CH3CCH adsorbed on Si-terminated PtSi(011) (axes b < a < c) was studied in r2SCAN+rVV10//rev-vdW-DF2 (remark: the same calculation in rev-vdW-DF2 missed its lab check), where its E_ads (negative if bound) equals -2.55 eV and its reaction energy of formation from gaseous CH4 and gaseous H2 equals 2.76 eV.
The reaction O-H* + Ru(dmbd)(CO)3 → O-Ru(CO)3(dmbd·H)* (Ru(dmbd)(CO)3 = tricarbonyl(2,3-dimethylbutadiene)ruthenium) on OH-terminated wz-CoO(0001), 5.7 bridge-bonded OH per nm², a model for cobalt's native oxide (supercell area of 1.40 nm²) was studied in optB88-vdW//r2SCAN+rVV10 (remark: r2SCAN+rVV10 missed its lab check on barriers; a lower path may exist; this method nearly closes the oxide's gap), where its activation barrier from the adsorbed state equals 1.57 eV and its transition-state energy referenced to the reactants at infinite separation equals 0.81 eV.
An O atom (bonded to 1 In and 3 Zn; 3.45 Å from the defect) at interstitial H (charge +1; as a hydroxyl; nearest metals Zn at 2.5 Å, Zn at 2.5 Å, Zn at 2.6 Å, Zn at 2.6 Å and Zn at 2.6 Å) in In-Zn-O in the amorphous phase (In:Zn at. ratio 1:3) was studied in r2SCAN (remark: not checked against measurements; a learned potential made the glass; includes a lasting rearrangement of the glass; without the cell's charged background, about 0.2 eV higher per unit of positive charge; with the core hole its sign may differ), where its initial-state ΔBE(O 1s) vs. the O mean in the defect-free film equals 0.16 eV and its initial-state contribution to the O 1s binding energy shift, referenced to the same atom with no defect present equals 0.03 eV.
Within CCSD(T)//ωB97X-D3(BJ), the gas-phase protolysis SiH3N(CH3)2 + N2H4 → SiH2(N(CH3)2)(NHNH2) + H2 is found to have a reaction enthalpy ΔHr (298 K) of -58.5 kJ mol⁻¹.
Within HSE06, t-phase HfO2 (space group P42/nmc) with 6.25 cation% Gd and 6.25 cation% Ta (relaxed lattice parameters and positions (zero stress), one Hf28Gd2Ta2O64 SQS, no configurational averaging) (remark: not checked against measurements; the tetragonal cell is distorted, and is tetragonal only on average; 4f levels left out) is found to have a computed E_gap (counting any defect levels) of 5.48 eV.
the aqueous oxidation of the Si-Si bond of SiH(GeH3)(SiH3)-SiH3 (a cluster model of SiGe) by HO2⁻ (3 further explicit waters, etchant at 1 mol/L, an alternative to the lowest path found, multistep oxidation) was studied in PBE0-D3(BJ)/SMD//B3LYP-D4 (remark: this method missed its lab check), where its ΔG‡ at 25 °C (maximum rise in G from the reactants or any prior minimum) equals 54.5 kJ mol⁻¹.
Within rev-vdW-DF2//r2SCAN+rVV10, TiBr4 on α-quartz SiO2(0001) with 9.7 geminal silanols per nm² (associative (non-dissociative) adsorption at 0.70 nm⁻²) (remark: the same calculation in r2SCAN+rVV10 missed its lab check) is found to have an adsorption energy E_ads (negative = exothermic) of -0.44 eV.
Within optB88-vdW//r2SCAN+rVV10, the reaction C3H7Cl2Si* + H* → C3H8 + Cl2Si* at a full inhibitor layer of trichloro(propyl)silane (bound by Si(nPr)Cl3 + H* → SiC3H7Cl2* + HCl; 2.7 per nm²) on amorphous Al2O3 with 7.2 OH per 100 Å² of surface (supercell area of 1.11 nm²) (remark: r2SCAN+rVV10 missed its lab check on layers' densities and losses; one patch of a glass that a learned potential made; the slab has a lower form) is found to have a reaction energy ΔE, products in the adsorbed state of 2.09 eV, a reaction energy to the separated products of 2.28 eV and a gaseous product desorption energy of 0.19 eV.
An N atom (bonded to 2 C and Sn, and to Hf of the surface) of intact adsorbed Sn(NMe2)4 on a-HfO2 functionalized with OH at 6.7 groups/nm² (surface concentration Γ = 0.84 nm⁻²) was studied in PBEsol ΔSCF on r2SCAN+rVV10 geometries (remark: its lab check passed, but had no case like this; one small patch, and a learned potential made the glass; at best metastable, as a reacted form is lower; a bond of the surface opens), where its nitrogen 1s ionisation energy referred to the adsorbate-free surface's vacuum level after calibration against a single measured line equals 403.34 eV.
Within LC-ωPBE-D3(BJ)/SMD//B3LYP-D4, the formation of B(NH2)3 and BF(OH)2 from HF and B(NH2)2(NHB(OH)2) in an aqueous medium (solutes in molecular (undissociated) form, 1 M in pure water, implicit solvation only) (remark: ωB97M-V favors borates' fluorination far too much, to judge by measurements; the continuum hydrates HF too weakly) is found to have a Gibbs free energy of reaction at 25 °C of -49.8 kJ mol⁻¹.
an isolated neutral Ne–La atom pair (b = 0 trajectory on the lowest electronic state found, as a function of relative translational energy) was studied in scalar-relativistic CCSD(T) (remark: not checked against measurements; less sure, as one determinant describes the pair poorly), where its r_min at 30 eV equals 1.279 angstrom.
Within B2GP-PLYP-D3(BJ)//ωB97X-D3(BJ), Br⁻ formation from gaseous CHClBr by electron-induced ion-pair dissociation, leaving CHCl⁺ (remark: not checked against measurements) is found to have a thermodynamic threshold (T = 0 K) of 8.78 eV.
Within RPBE//rev-vdW-DF2, the reaction Ta(N(CH3)2)3N* → Ta(N(CH3)2)2N* + N(CH3)2* on N-terminated ε-TaN(10-11) is found to have an activation energy (Ea) relative to the adsorbed reactant state of 0.26 eV.
CCHC(a) → CHC(a) + C(a) on Ru(0001) precovered with 3.9 × 10¹⁴ O atoms/cm² (A = 1.02 nm²) was studied in harmonic transition-state theory on rev-vdW-DF2 (remark: this method missed its lab check on clean surfaces' barriers; the barrier may be too high, as the path starts above the reactants' lowest state), where its log10 of the forward rate constant in s⁻¹ at 200 °C equals 0.0, its log10 of the forward rate constant in s⁻¹ at 300 °C equals 2.4, its log10 of the forward rate constant in s⁻¹ at 400 °C equals 4.1 and its 300 °C reverse rate constant per site at unit coverages, log10(k/s⁻¹) equals 5.5.
The 30-degree Shockley partial in germanium (Ge) (space group #227) (Burgers vector 1/6⟨112⟩, line along ⟨110⟩, glide plane (111), core structure: glide set, with its core atoms paired along the line, dipole array with cores 19 Å apart) was studied in r2SCAN (remark: the same calculation in HSE06 missed its lab check), where its highest occupied electronic state referenced to the bulk valence band edge (bulk Eg = 0.34 eV) equals 0.09 eV and its lowest empty electronic level referenced to the bulk Ev (Eg,bulk = 0.34 eV) equals 0.22 eV.
SnO2 (P42/mnm) with Ti on 3.12% of the Sn sites (8.6×10²⁰ cm⁻³) (periodic array of neutral dopants, at the undoped r2SCAN lattice, no spin-orbit coupling) was studied in LAK on r2SCAN geometries (remark: not checked against measurements), where its mean energy of the third-lowest Ti d level in the conduction band (above the valence band edge) equals 5.51 eV, its bottom of the third-lowest Ti d level in the conduction band (above the valence band edge) equals 5.04 eV, its top of the third-lowest Ti d level in the conduction band (above the valence band edge) equals 5.67 eV, its filling of the third-lowest Ti d level in the conduction band equals 0.0 % and its share on Ti of the third-lowest Ti d level in the conduction band equals 38 %.
HfCp2Me2 adsorbed on β-Si3N4(0001) with 6.0 NH2 and 6.0 NH per nm² (associative (non-dissociative) adsorption at 0.67 nm⁻²) was studied in ωB97M-V//r2SCAN+rVV10 (remark: not checked against measurements), where its adsorption energy E_ads (negative = exothermic) equals -0.77 eV.
CaTiO3 perovskite with 2 H_i and 1 V_Ca per 8 f.u. (zero-stress geometry in P1, lowest-energy atomic arrangement found, axes chosen so that apc ≤ bpc ≤ cpc) was studied in PBEsol on r2SCAN+rVV10 geometries (remark: not checked against measurements), where its average BEC of Ca along a equals 2.41 e, its average Born dynamical charge of Ca along b equals 2.43 e, its mean Born effective charge Z*cc of Ca equals 2.49 e, its average BEC of Ti along a equals 6.72 e, its average Born dynamical charge of Ti along b equals 6.47 e and its mean Born effective charge Z*cc of Ti equals 6.08 e.
polar orthorhombic (Pca21) ZrO2 with Ce on 12.5% of the cation sites, with the dopants filling adjacent cation planes in turn, normal to the polar phase's c axis (stress-free, Zr28Ce4O64 cell, uniform polarization reversal with the polar and spacer layers swapping roles) was studied in r2SCAN (remark: the same calculation in r2SCAN+rVV10 missed its lab check; real films switch at far lower fields), where its intrinsic coercive field from max. dE/dP along the path, forward switching equals 5.2 MV/cm and its intrinsic coercive field from the maximum slope of the switching path, backward equals 5.2 MV/cm.
AlPtHf (space group #189) (r²SCAN geometry) was studied in LAK, where its mean Fermi velocity vF equals 4.21 ×10⁵ m/s.
The reaction Si-O + H2O → Si-OH + H-O of one molecule with one Si-O bond in amorphous Si4O5N2 network (in the reaction product, for a 1.61 Å bond chosen as representative, where the Si under attack was bound to 3 O and 1 N and the departing O to 2 Si at 149° to the bond) was studied in r2SCAN+rVV10 (remark: a learned potential made the glass; other bonds change too), where its internuclear distance r between the attacked silicon and the leaving oxygen equals 2.75 angstrom, its distance between the attacked Si and the O of the molecule equals 1.68 angstrom, its d(O_molecule–H_transferred) equals 3.18 angstrom and its distance between the leaving O and the transferred H equals 0.96 angstrom.
Within PBEsol, pseudomorphic Zn on clean Ti-terminated TiN(111) (remark: the same calculation in r2SCAN+rVV10 missed its lab check on wetting; the slab's magnetism may be an artefact) is found to have a differential formation energy per atom of monolayer 1, unstrained bulk metal reference (wetting if negative) of -0.70 eV, an energy per atom to add ML 2, referenced to strain-free bulk metal of 0.02 eV, an energy per atom to add ML 3, referenced to strain-free bulk metal of 0.03 eV, a change in surface energy on adding the first monolayer, relative to the bulk metal of -1.46 J/m^2 and an energy released per atom on forming the first monolayer from free gas-phase atoms (positive if exothermic) of 2.29 eV.
Within HSE06 (partly with r2SCAN force constants) + T-matrix and Boltzmann transport, Sn on Zn's site in ZnInGaO4 (space group R3m) (ordered model, charge +2, no free-carrier scattering, 1e20 defects/cm³, averaged over directions) (remark: the same calculation in r2SCAN missed its lab check on dopants that give free carriers; the defect's scattering is probably a little low; the real, disordered material conducts heat much less well) is found to have a κph at 300 K for a 20 nm phonon-boundary scattering length of 5.27 W m-1 K-1, a κph at 300 K for a 100 nm phonon-boundary scattering length of 9.11 W m-1 K-1 and a κph at 300 K for a 1000 nm phonon-boundary scattering length of 15.4 W m-1 K-1.
The reaction Si-Si + HCl → Si-Cl + H-Si of one molecule with one Si-Si bond in non-crystalline SiC hydrogenated to 42 at.% H (cell formula Si40C44H60) (at one 2.39 Å bond picked as typical, with the attacked Si bonded to 2 C and 2 Si, and the leaving Si to 1 H, 2 C and 1 Si at angles of 98°, 116° and 116° to the bond) was studied in PBE0-D3(BJ) on r2SCAN+rVV10 geometries (remark: the same calculation in r2SCAN+rVV10 missed its lab check on reaction energies; the glass is a bond-switching model), where its net reaction energy E_rxn (reference: molecule in vacuum and empty glass matrix, negative values favorable) equals -0.57 eV.
The reaction NH3(g) → NH2* + H* (dissociative adsorption; NH2 goes to the Al atom and H to the N atom) at two bonded surface atoms (bare Al and bare N) on clean (10-10)-oriented AlN surface (surface supercell of 1.23 nm²) was studied in HSE06-D3(BJ)//r2SCAN+rVV10 (remark: not checked against measurements), where its adsorption energy prior to reaction, negative for binding equals -1.96 eV and its ΔE_rxn from the separated reactants to the product equals -2.53 eV.
Within r2SCAN+rVV10 with HSE06 band edges, a Sb substitutional on Se in wurtzite cadmium selenide (space group #186) (best-case growth conditions for incorporation, μ_Sb = 0 eV and μ_Se = -1.29 eV with the elemental standard states as zero) (remark: not checked against measurements) is found to have a formation energy in the +3 charge state with the Fermi level at the valence band maximum of 0.71 eV, a formation energy in the +2 charge state with the Fermi level at the valence band maximum of 0.93 eV, a formation energy in the +1 charge state with the Fermi level at the valence band maximum of 0.93 eV and a formation energy in the -1 charge state with the Fermi level at the valence band maximum of 2.17 eV.
The etch step *Ga + *OH + HBr(g) → *Ga-Br + H2O(g) (HBr turning OH into H2O) on GaAs(110), with one OH on each top Ga and one H on each top As (cell area 1.35 nm²) was studied in r2SCAN+rVV10 (remark: the surface is metastable, as it has a lower form), where its new gallium–bromine bond length in the product equals 2.35 angstrom.
The B interstitial in trimolybdenum silicide (Mo3Si) (space group #223) was studied in PBEsol + defect scattering theory (remark: not checked against measurements), where its dilute-limit defect resistivity per at.% equals 14.1 μΩ cm per at.%.
Within r2SCAN+rVV10, the surface obtained from fluorinated wurtzite ZnO(0001) (bridging F density 5.6 nm⁻²) by substituting 2 F per O at a density of 5.5 O nm⁻² (cell area 1.08 nm²) (remark: the polar slab has an unscreened field) is found to have an E_VBM − E_vac for the upper half of the slab of -7.83 eV and a lowest empty level of the top half of the slab, measured from vacuum of -6.04 eV.
the transition state for diffusion of O into the Al-terminated θ-CuAl2(001) surface (the most weakly bound atom of an adsorbed layer of 5.5 O atoms/nm² (4 per cell), with the others left on the surface, between its most stable site up to 2.15 Å deep and that 2.15 to 4.3 Å deep) was studied in rev-vdW-DF2, where its maximum displacement of a substrate atom due to all O atoms in the supercell equals 0.77 angstrom and its host deformation energy E_def (per cell, all O atoms combined) equals 1.42 eV.
Within r2SCAN+rVV10, the reaction SiMe3* → SiMe2* + Me* (further dissociation; following SiMe3(NMe2) → SiMe3* + NMe2*; the grafted Si is bonded to three Co of the surface) on clean Co(0001) (surface supercell of 0.84 nm²) is found to have a d(Si–C) at the TS (bond cleaved) of 2.26 angstrom and a lower bound on the imaginary vibrational wavenumber of the transition state of 209 cm^-1.
Within rev-vdW-DF2, the reaction of adsorbed NH2 with adsorbed O to form adsorbed NH and adsorbed OH on the Si-terminated (111) facet of CoSi2 (remark: not checked against measurements) is found to have a reaction energy E_rxn, non-interacting separate adsorbates of 0.58 eV.